First-principles data

compound; system; functional; remark; combined adsorption energy E_ads of both molecules in the pre-reaction complex (negative if favourable) [eV]
OH/NH-terminated β-Si3N4(0001) (6.0 OH/nm², 6.0 NH/nm²); "etch step (*N)SiF3 + HF(g) + HF(g) → *NH + HF(g) + SiF4(g) (HF breaking the last Si-N back bond, with a second HF as the proton's relay; once the site has reacted with 2 HF), in-plane cell area of 1.50 nm²"; HSE06-D3(BJ)//r2SCAN+rVV10; "not checked against measurements; the adsorbed state has already changed a bond; the surface is metastable, as it has a lower form"; -1.05